- WBr5 adsorbed on Si-terminated tetragonal WSi2(112) precovered with 3.2 N(CH3)2 per nm², 1.24 nm² cell: rev-vdW-DF2 d_min(W–Si), adsorbate W to surface Si 2.46 Å, d_min(Br–Si), adsorbate Br to surface Si 2.48 Å, d_min(Br–W), adsorbate Br to surface W 2.96 Å, maximum W–Br bond distance in the adsorbate 2.66 Å
- splitting of chemisorbed AlH(CH2CHCH2) into adsorbed Al(CH2CHCH2) and a hydrogen adatom on Al-terminated NiAl(100): optB88-vdW//rev-vdW-DF2 (remark: this method puts whole depositions too far uphill) energy change of the surface reaction, each species adsorbed on its own -0.11 eV
- a-In-Zn-O (cation ratio In:Zn = 1:5), O atom (bonded to 2 In and 2 Zn at 1.99 to 2.17 Å), defect-free, quenched sample 4: LAK on r²SCAN geometries (remark: such values missed their lab check; a learned potential made the glass) C_Q(¹⁷O) 2.79 MHz
- one oxygen atom introduced into the amorphous Ta39Al14N47 structure, in one cell, at the highest saddle of the easiest endless path, with nearby atoms Al 1.90, Al 1.94, Ta 1.99 Å away, without zero-point energy: PBEsol on rescaled r²SCAN geometries (remark: not checked against measurements; an unconverged hop may be higher; for H in metallic glasses such barriers are mostly above the measured ones; a learned potential made the glass) per-atom permeation barrier with respect to gaseous triplet O2 -2.21 eV
- O vacancy with 2 N in place of 2 O beside it near the interface of monoclinic HfO2(001) on amorphous SiO2, 0.2 Å into the monoclinic HfO2 from interface 1: HSE06 (remark: one site in one model; the defect moves or rebonds away from this site) total spin magnetic moment (q = +1) 1 μ_B, Hirshfeld spin moment of the N atom carrying the most spin, charge state +1 0.72 μ_B
- titanium diffusion in the Mo lattice: PBEsol (remark: the same calculation in r2SCAN missed its lab check) activation energy for diffusion (including any defect formation energy) 4.38 eV
- amorphous In-Ga oxide (In:Ga = 2:1), In atom (with a share of the trapped electrons; neighbours O at 2.10, 2.18, 2.26, 2.26 and 2.33 Å; nearest metal In at 3.13 Å; 1.9 Å from the defect) at an O vacancy (charge 0; the missing O was bonded to 4 In; nearest metals In at 1.8 Å, In at 1.9 Å, In at 2.4 Å, In at 2.5 Å and Ga at 3.5 Å): HSE06 on r²SCAN geometries (remark: such values missed their lab check, which had only other elements; a learned potential made the glass; the sign means little, as η is near 1) ¹¹⁵In NQCC (C_Q) 195 MHz, η (EFG) 0.87
- In-Ga-Zn oxide (amorphous, 4:1:1 metal atomic ratio), O atom (neighbours Ga at 1.87 Å (which has 4 O), Ga at 1.98 Å (4 O), Zn at 2.05 Å (3 O), In at 2.18 Å (5 O); 2.54 Å from the defect) at an O vacancy (charge 0; the missing O was bonded to 2 In, 1 Ga and 1 Zn; nearest metals Zn at 1.7 Å, Ga at 1.7 Å, In at 2.4 Å, In at 2.4 Å and Ga at 3.3 Å), 1 eV broadening, energy scale calibrated to ZnO's measured peak: r²SCAN with a full core hole (remark: such values missed their lab check; a learned potential made the glass) leading-edge position of the O K-edge XAS at σ_abs = 0.25 Mb 532.32 eV, centre of gravity of the oxygen K-edge X-ray absorption spectrum over 528–548 eV 538.72 eV, O K-edge XAS peak position (1st of 3 peaks) 535.9 eV, O K-edge absorption peak energy (2nd of 3 peaks) 539.3 eV, oxygen K-edge NEXAFS peak position (3rd peak out of 3) 544.1 eV